Simulation summary

| formula | space group | system | method | remark | defect formation energy at the valence band maximum (q = +1) [eV] | defect formation energy at the valence band maximum (q = -1) [eV] |
|---|---|---|---|---|---|---|
| BaSnS3 | #62 | point defect H_i, in the growth limit that most favours this defect | r2SCAN+rVV10 with HSE06 band edges | further charges may be stable | -0.20 | 3.16 |